crystal, space group, theory, remark, magnetic moment [μB/atom]
Co5U, No. 216, r2SCAN, -, 0.85
IrSnTe, No. 14, r2SCAN, -, 0.00
Na2O2, No. 71, r2SCAN, -, 0.00
NiMg3O4, No. 221, r²SCAN+U+rVV10, -, 0.00
Bi2Ge3Se6, No. 160, vdW-DF-cx, -, 0.00
KMo2P4O14, No. 2, r²SCAN+U, -, 0.00
La2Pt2O7, Fd-3m, r2SCAN, -, 0.00
B11 AuTi, -, r2SCAN, -, 0.00
Ni6Mg2B, No. 225, r2SCAN, the magnetic order is undecided, 0.06
V4CuLi3O12, No. 5, r2SCAN, -, 0.00
La3SbN2, No. 59, r²SCAN+rVV10, -, 0.00
SrY2O4, Pnma, HSEsol, -, 0.00
AlFe, No. 123, revTPSS, -, 0.00
TaCuO3, No. 12, r2SCAN, -, 0.00
K3NS2O6·H2O, No. 2, r2SCAN, -, 0.00
β-KSiH3, -, r2SCAN, -, 0.00